the reaction TiCl4* → TiCl3* + Cl* on Al-terminated Al3Ti(110) precovered with 3.6 CH3CH(CH2)CH3 per nm², 1.4 nm² cell by optB88-vdW//rev-vdW-DF2 (remark: the same calculation in rev-vdW-DF2 missed its lab check on clean surfaces' barriers; the layer rearranges into a higher form than its reference, and a lower one may exist; getting through the layer probably has a higher barrier) → energy barrier for the surface reaction from the adsorbed initial state 1.08 eV, Ea,app (from the gas-phase reactant) 0.26 eV
amorphous In-Zn oxide (In:Zn = 1:2), Zn atom (bonded to 4 O; 2.52 Å from the defect) at interstitial H (charge -1; as a hydroxyl; nearest metals Zn at 2.3 Å, Zn at 2.5 Å, In at 2.6 Å, In at 2.6 Å and In at 2.8 Å) by r²SCAN (remark: such values missed their lab check; a learned potential made the glass; it may ionize in a larger cell; metals trap two of the electrons, and in HSE06 such forms are almost never as stable as charge +1; includes a lasting rearrangement of the glass) → electric quadrupole interaction constant C_Q(⁶⁷Zn) -19.0 MHz, EFG tensor asymmetry 0.40